Task: estimate the DD-RSH-CAM result for the K_Hf defect in monoclinic HfO₂ [P2₁/c] (remark: a further charge may be stable).
Answer: highest stable charge 1 e and lowest stable charge -3 e

Task: estimate the HSE06 result for the Ba_Al defect in 2H-AlN (remark: a charge may not be stable; a further charge may be stable; not checked against measurements).
Answer: highest stable charge 2 e

Q: What does DD-RSH-CAM give for the Taᵢ defect in alpha-Si₃N₄ (remark: a lower state may be missing; a further charge may be stable; the carriers may be the host's own; a charge may not be stable; this method missed its lab check)?
A: The highest stable charge is 4 e and the lowest stable charge is -5 e.

Task: estimate the HSE06 result for As on O's site in HfZrO4 [P21] (an ordered alloy, on the 2a site with 2 Zr + 1 Hf + 1 O neighbours at a mean 2.21 Å) (remark: not checked against measurements).
Answer: highest stable charge 7 e and lowest stable charge -1 e

Task: estimate the r2SCAN with HSE06 band edges result for C on In's site in InAl7N8 [Cm] (an ordered alloy) (remark: this method missed its lab check).
Answer: highest stable charge 1 e and lowest stable charge -1 e

Q: What does DD-RSH-CAM give for the P_Ga defect in ordered Ga₀.₁₂₅Al₀.₈₇₅N [Cm] (ordered alloy) (remark: a further charge may be stable)?
A: The highest stable charge is 2 e and the lowest stable charge is 0.00 e.

Task: estimate the r2SCAN+rVV10 with HSE06 band edges result for the P_Ge defect in cristobalite-like GeSe₂ [I4̄2d] (remark: a further charge may be stable; this method missed its lab check).
Answer: highest stable charge 1 e and lowest stable charge -1 e

Task: estimate the HSE06 result for the Mg_B defect in h-BN (remark: not checked against measurements).
Answer: highest stable charge 1 e and lowest stable charge -1 e

Task: estimate the r2SCAN with HSE06 band edges result for the Se_O defect in hexagonal La₂O₃ [P3̄m1] (Wyckoff 1a site, coordinated by 6 La and 6 O, mean neighbour distance 2.94 Å) (remark: a further charge may be stable).
Answer: highest stable charge 0.00 e and lowest stable charge -1 e

Task: estimate the HSE06 result for La on Ta's site in Ta3N5 [Cmcm] (on the 8f site with 6 N neighbours at a mean 2.09 Å).
Answer: highest stable charge 4 e and lowest stable charge -2 e

Task: estimate the DD-RSH-CAM result for the Na_Al defect in aluminum antimonide (AlSb) [F4̄3m] (remark: a further charge may be stable).
Answer: highest stable charge 0.00 e and lowest stable charge -2 e

Q: What does HSE06 give for the Sn_Te defect in α-As₂Te₃ [C2/m] (at the 4i position with 3 As nearest neighbours at 2.80 Å on average) (remark: a further charge may be stable; this method missed its lab check)?
A: The highest stable charge is 0.00 e.

Task: estimate the DD-RSH-CAM result for the Ru_Al defect in YAG (Y₃Al₅O₁₂) [Ia3̄d] (Wyckoff 16a site, 6-fold coordinated by O, mean neighbour distance 1.92 Å) (remark: the carriers may be the host's own; a charge may not be stable; a further charge may be stable).
Answer: highest stable charge 3 e

Q: What does DD-RSH-CAM give for the Hᵢ defect in wurtzite InN [P6₃mc] (remark: this method missed its lab check)?
A: The highest stable charge is 1 e and the lowest stable charge is 0.00 e.

Q: What does r2SCAN with HSE06 band edges give for Re on Zn's site in ZnInGaO4 [R3m] (remark: a charge may not be stable; the carriers may be the host's own; a further charge may be stable)?
A: The highest stable charge is 5 e.

Q: What does DD-RSH-CAM give for the Y_Sr defect in cubic SrTiO₃ [Pm3̄m] (remark: a further charge may be stable; this method missed its lab check)?
A: The highest stable charge is 1 e and the lowest stable charge is 0.00 e.

Task: estimate the DD-RSH-CAM result for Zr on Al's site in α-Al2O3 [R-3c] (remark: this method missed its lab check).
Answer: highest stable charge 1 e and lowest stable charge -3 e

Q: What does r2SCAN with HSE06 band edges give for the Znᵢ defect in cubic Y₂O₃ (remark: a lower state may be missing; a further charge may be stable)?
A: The highest stable charge is 2 e.

Q: What does DD-RSH-CAM give for the Si_F defect in calcium fluoride (CaF₂) [Fm3̄m] (remark: a further charge may be stable)?
A: The highest stable charge is 5 e and the lowest stable charge is -3 e.

Q: What does DD-RSH-CAM give for the Zn_Ga defect in β-Ga₂O₃ [C2/m] (at the 4i position with 4 O nearest neighbours at 1.85 Å on average) (remark: a lower state may be missing; a further charge may be stable; this method missed its lab check)?
A: The highest stable charge is 1 e and the lowest stable charge is -1 e.

Task: estimate the HSE06 result for interstitial N in rutile GeO2 [P42/mnm] (remark: a lower state may be missing; this method missed its lab check).
Answer: highest stable charge 1 e and lowest stable charge -1 e

Task: estimate the HSE06 result for the Ag_C defect in 4H-SiC (lattice site of multiplicity 2 and Wyckoff letter b, bonded to 4 Si, bond lengths averaging 1.88 Å) (remark: a further charge may be stable).
Answer: highest stable charge 3 e and lowest stable charge -1 e

Task: estimate the DD-RSH-CAM result for interstitial Pd in wurtzite ZnO [P63mc] (remark: a lower state may be missing; a further charge may be stable; a charge may not be stable; this method missed its lab check).
Answer: highest stable charge 4 e

Q: What does HSE06 give for bromine replacing arsenic in zinc-blende GaAs (remark: a further charge may be stable)?
A: The highest stable charge is 2 e and the lowest stable charge is 0.00 e.